{"formula": "BiSbTe₃", "sg": "P2/m", "case": "zirconium substituting for bismuth (ZrBi), ordered alloy", "xc": "r²SCAN+rVV10 with HSE06 band edges", "remark": "a further charge may be stable; this method missed its lab check", "highest stable defect charge state [e]": 1, "lower end of the stable charge-state range [e]": 0.00}
{"formula": "HfZrO4", "sg": "Cmmm", "case": "Co on Zr's site", "xc": "HSE06 hybrid DFT", "remark": "a further charge may be stable; this method missed its lab check", "highest stable defect charge state [e]": 3, "lower end of the stable charge-state range [e]": -2}
{"formula": "gallium phosphide", "case": "interstitial tantalum (Taᵢ)", "xc": "HSE06 hybrid DFT", "remark": "a lower state may be missing; a further charge may be stable; this method missed its lab check", "highest stable defect charge state [e]": 2, "lower end of the stable charge-state range [e]": -1}
{"formula": "B-Nb2O5", "sg": "C2/c", "case": "As on Nb's site", "xc": "r²SCAN with HSE06 band edges", "remark": "the carriers may be the host's own; a charge may not be stable; a further charge may be stable", "highest stable defect charge state [e]": 4}
{"formula": "ferroelectric LiTaO3", "sg": "R3c", "case": "interstitial H", "xc": "DD-RSH-CAM", "remark": "a lower state may be missing; this method missed its lab check", "highest stable defect charge state [e]": 1, "lower end of the stable charge-state range [e]": -1}
{"formula": "3C-silicon carbide", "case": "barium substituting for silicon (BaSi)", "xc": "r²SCAN with HSE06 band edges", "highest stable defect charge state [e]": 2, "lower end of the stable charge-state range [e]": -1}
{"formula": "rutile titanium dioxide", "case": "iridium substituting for titanium (IrTi)", "xc": "r²SCAN with HSE06 band edges", "remark": "a further charge may be stable", "highest stable defect charge state [e]": 3, "lower end of the stable charge-state range [e]": -1}
{"formula": "m-zirconia", "case": "interstitial palladium (Pdᵢ)", "xc": "HSE06 hybrid DFT", "remark": "a lower state may be missing; a further charge may be stable; the carriers may be the host's own; a charge may not be stable; this method missed its lab check", "highest stable defect charge state [e]": 4}